orthorhombic Ta2NbIr3Ga3 in Ama2 was studied in DFT-LDA (remark: doubtful: it includes the strain energy of another functional's geometry), where its energy per atom referenced to the Amm2-ordered phase with 0% unlike pairs equals 0.140 meV atom⁻¹.